{"formula": "ceria (cerium dioxide)", "case": "Sb replacing Ce", "xc": "r²SCAN", "Bader charge of the Sb atom (defect charge +1) [e]": 2.99}
{"formula": "an adatom of Sb on free-standing monolayer h-BN", "xc": "HSE", "remark": "such sites, shapes and spins missed their lab check", "Bader charge of the Sb atom (charge -1) [e]": -0.81}
{"formula": "triclinic ordered Hf0.5Zr0.5O2", "sg": "P-1, No. 2", "case": "Sb replacing Zr, atomically ordered alloy", "xc": "r²SCAN", "Bader charge of the Sb atom (defect charge +1) [e]": 3.05, "Bader charge of the Sb atom (defect charge -1) [e]": 2.07}